Simulation summary

Formula & Symmetry & Functional & Computed energy band gap [eV] \\
\hline
tetragonal Ge2InSb & No. 122 & HSE06 & 0.00 \\
ZnSnBi2 & I-42d & r2SCAN+rVV10 & 0.00 \\
trigonal BiLi2Mg3SbTe & No. 156 & HSE06 & 1.72 \\
Mg2Sc2Te5 & Cm & r2SCAN+rVV10 & 0.83 \\